Crystal; Symmetry; Functional; Remark; Result
MgScPtAu; F4̄3m; LDA; -; average volume per atom 17 Å³/atom
BaSrAuAs; F4̄3m; PBEsol; -; formation energy -0.9 eV per atom
Sc₄RhPd₃; P4/mmm; r2SCAN; -; "lattice parameter a 3.245 angstrom; lattice parameter c 13.32 angstrom; crystallographic density Dx 7.126 g/cm³; mean nearest-neighbour (NN) spacing 2.829 angstrom"
TaWMo₂C₄; Pmm2; PBEsol; without LO-TO splitting; highest Γ-point phonon frequency 742 1/cm
Pd2CuSn4; R-3m; N12; -; mean density of states in a window of roughly ±0.2 eV centred on EF 0.371 states/eV per atom
Ta₂NbW₃; Cmmm; r2SCAN; -; "mean density of states in a window of roughly ±0.2 eV centred on EF 0.739 states/eV per atom; isotropically averaged Drude plasma energy 7.484 eV; orientationally averaged ρλ figure of merit 6.848 10⁻¹⁶ Ω m²"
Hf₃S₅Se; Cm; r²SCAN+D3(BJ); -; formation energy -1.8 eV per atom
Cu₂InGaO₄; P6̄m2; PBEsol; -; electron effective mass 0.51 m0